Computed values

Crystal & Case & Theory & Remark & Result \\
\hline
Ce-doped monoclinic Hf0.5Zr0.5O2 (P21/c) with 6.25% of cation sites substituted & in-plane cell vectors of the polar phase's (001) plane scaled by +3% biaxial strain, own orientation of lowest energy, one special quasi-random Hf15Zr15Ce2O64 cell & r²SCAN & not checked against measurements & energy relative to the polar Pca21 film -102.6 meV per formula unit \\
Pca2₁ Hf0.5Zr0.5O2 with 3.12% Ba on cation sites, compensated by vacancies on 1.56% of O sites & in-plane cell vectors of the polar phase's (111) plane scaled by +2% biaxial strain, own orientation of lowest energy, one special quasi-random Zr16Hf15BaO63 cell & HSE06 on r²SCAN+rVV10 geometries & not checked against measurements & highest filled level relative to the polar Pca21 film's (aligned at the anions) 0.00 eV; lowest empty level relative to the polar Pca21 film's (aligned at the anions) 0.00 eV \\